DFT results

When the reaction of adsorbed cyclo[C(CHCH3)CHCHCHCH] with adsorbed O to adsorbed cyclo[C(CHCH2)CHCHCHCH] and OH on Ru(0001) is calculated with optB88-vdW//rev-vdW-DF2 (remark: the same calculation in rev-vdW-DF2 missed its lab check), the reaction barrier referenced to the separately adsorbed reactants is 1.58 eV.
When the reaction MoH2Cp2* + H* → MoH2(Cp)* + CpH* on Mo(110) is calculated with RPBE//rev-vdW-DF2 (remark: the saddle is only one stage's, and another may be higher; a lower minimum lies just before the saddle; DFT didn't follow the whole path; the top lies below the separated reactants or products), the reaction barrier referenced to the separately adsorbed reactants is -0.33 eV.
When the CH3CH* + O* → CH3C* + OH* step on the (211) surface of Rh is calculated with RPBE//rev-vdW-DF2, the reaction barrier referenced to the separately adsorbed reactants is 1.46 eV.
We ran RPBE//rev-vdW-DF2 on the reaction Ir(EtCp)* + O* → Ir(cyclo[C(CHCH3)CHCHCHCH])* + OH* on Ir(111) and found that its reaction barrier referenced to the separately adsorbed reactants is 1.28 eV.